First-principles data

the reaction Mo(C6H6)2* → Mo(cyclo[CCHCHCHCHCH])(C6H6)* + H* on Mo(110) precovered with 11.4 O per nm², 1.75 nm² cell by optB88-vdW//rev-vdW-DF2 (remark: the same calculation in rev-vdW-DF2 missed its lab check on clean surfaces' barriers; the layer has a lower arrangement that the search missed; the barrier may be too high, as the path starts above the reactants' lowest state; the layer rearranges into a higher form than its reference, and a lower one may exist) => energy of the transition state relative to the gas-phase reactant -0.67 eV
reaction Ru(dmbd)(CO)3* → Ru(CO)3* + dmbd* on Ru(0001) precovered with 0.6 dmbd per nm², 1.59 nm² cell, dmbd: 2,3-dimethylbutadiene by optB88-vdW//rev-vdW-DF2 (remark: the same calculation in rev-vdW-DF2 missed its lab check on clean surfaces' barriers; DFT didn't follow the whole path) => energy of the transition state relative to the gas-phase reactant -2.35 eV
the reaction CH3OH* → CH2OH* + H* on Rh(111) precovered with 6.0 CO per nm², 1.01 nm² cell by rev-vdW-DF2 (remark: this method missed its lab check on clean surfaces' barriers; any barrier to entering the layer is left out) => energy of the transition state relative to the gas-phase reactant -0.36 eV